Crystal	Symmetry	Functional	Result
Cu2Ni7O12	C2/m	r2SCAN+U	maximum altermagnetic splitting ΔE_max 0.31 eV; avg. altermagnetic splitting ΔE_avg 0.062 eV; energy by which the lowest altermagnetic ordering is favored over its best non-AM competitor 0.8 meV per magnetic atom
K₅AgO₂S	P4/mmm, no. 123	DFT-HSE06	calculated direct band gap 3.00 eV